Computed values

monoclinic NbRb<sub>2</sub>F<sub>2</sub>Br<sub>4</sub> (C2/m) was studied in PBEsol+DMFT, where its long-time d-shell moment in the paramagnet (maximum over sites) equals 0.921 μB and its highest instantaneous on-site magnetic moment of the d electrons equals 1.523 μB.

Within BEEF-vdW, a (100) slab of tetragonal SnMg<sub>7</sub> (I4/mmm) (film thickness 11.2 Å) (remark: doubtful: it includes the strain energy of another functional's geometry) is found to have a surface energy per unit area of 0.75 J/m².